Simulation summary

- amorphous Al<sub>2</sub>O<sub>3</sub> with 7.2×10¹⁴ F atoms/cm², reaction Al(PMe3)* + 3 F* → Al vacancy + AlF3(PMe3)(g) at a top Al atom (originally bonded to 2 O and 2 F), in-plane supercell area: 1.11 nm2: rev-vdW-DF2//r2SCAN+rVV10 (remark: not checked against measurements; one patch of a glass that a learned potential made; the surface is metastable, as it has a lower form) energy change on desorption of the etch product 2.76 eV
- amorphous indium gallium oxide with an atomic In:Ga ratio of 3:1, O atom (bonded to 4 In; 3.30 Å from the defect) at an O vacancy holding two H (charge +2; as one H on metal and a hydroxyl; the missing O was bonded to 2 In and 2 Ga; nearest metals Ga at 2.0 Å, In at 2.2 Å, Ga at 2.2 Å, In at 2.7 Å and Ga at 3.4 Å): DFT-r2SCAN (remark: not checked against measurements; a learned potential made the glass; without the cell's charged background, about 0.2 eV higher per unit of positive charge; with the core hole its sign may differ) initial-state O 1s core-level shift (CLS) from the mean O binding energy in the defect-free film 0.09 eV, change in the atom's initial-state O 1s binding energy on introducing the defect 0.10 eV
- the gas-phase oxidative addition Ru(C2H5)Cp(CO) + HI → RuH(C2H5)CpI(CO): ωB97X-D3(BJ) (remark: a species has a lower, rearranged form) Hirshfeld charge at the Ru center of the product 0.34 e
- La-doped polar orthorhombic Hf<sub>0.5</sub>Zr<sub>0.5</sub>O<sub>2</sub> (Pca2₁) with La on 6.25% of cation sites and charge-compensating vacancies on 1.56% of O sites, in-plane cell vectors of the polar phase's (111) plane scaled by -1% biaxial strain, own orientation of lowest energy, one special quasi-random Hf<sub>15</sub>Zr<sub>15</sub>La<sub>2</sub>O<sub>63</sub> cell: HSE06 on r2SCAN+rVV10 geometries (remark: not checked against measurements) total energy relative to the ferroelectric orthorhombic (Pca2_1) film -0.2 meV per formula unit